First-principles data

We ran r2SCAN on W2Gd2O9 [P21/c] (remark: the magnetic order is undecided) and found that its largest atomic moment is 6.87 μB, its magnetisation is 0.00 T and its lead of parallel spins over the best other order is -1 meV per magnetic atom. When BeCa7Ge16O40 [P1] is calculated with HSE06, the volume is 11 Å³/atom. We ran r2SCAN+rVV10 on InNaS2 [R-3m] (spin-paired calculation) and found that its density is 4.07 g/cm³ and its cohesive energy is 3.60 eV/atom. We ran r2SCAN on the (001) facet of rubidium dititanate [C2/m] and found that its surface energy is 0.3 J/m2. When 2H-aluminum nitride is calculated with PBEsol, the calculated least direct gap is 4.10 eV. In experiments on AlN (P63mc), the band gap is 6.2 eV (2H, direct). When the (010) facet of NbPuO4 [C2/c] is calculated with band alignment (HSE06, as a correction to r2SCAN), the barrier for electrons from cubic SiC by HSE06 is 1.04 eV, the barrier for holes from cubic SiC by HSE06 is -0.63 eV and the limiting barrier from cubic SiC by HSE06 at the most stable face is -0.63 eV. We ran HSE06 on WYN3 [C2/c] and found that its calculated band gap is 3.4 eV. We ran r2SCAN on the (11-2) facet of CaSbF5 [Cc] and found that its surface energy is 0.3 J/m2. When Mo3Ba6TeO18 [R3] is calculated with HSE06, the volume is 15 Å³/atom. When the (20-1) facet of Al2Te5 [C2/m] is calculated with the study of adsorption in HSE06 (starting from r2SCAN+rVV10's structures), the adsorption energy of CO by HSE06 is 0.01 eV. When rock-salt indium(III) arsenide [Fm-3m] is calculated with r2SCAN+rVV10, the formation energy is -0.2 eV/atom. Experiment gives InAs (F-43m) a formation enthalpy of -58.6 kJ/mol (298 K). When alpha-KLuW is calculated with DD-r2SCANH with spin-orbit coupling, the calculated band gap is 6.0 eV. We ran r2SCAN+rVV10 on Tl2Eu3 [P4/mbm] and found that its largest atomic moment is 7.09 μB, its magnetisation is 0.00 T, its size of the spin polarisation at Fermi level is 0.00 % and its lead of parallel spins over the best other order is -17 meV per magnetic atom. We ran the study of doping limits (r2SCAN, against HSE06's band edges) on MgAg2SiS4 [I-4] and found that its p-type doping limit above the valence-band top is 0.39 eV and its n-type doping limit below the conduction-band bottom is 1.40 eV. When Nb3FeS6 [P6322] is calculated with r2SCAN, the magnetic moment is 0.0 μB/atom. When Sr6NbO8 [Fm-3m] is calculated with HSE06, the formation energy is -2.8 eV/atom.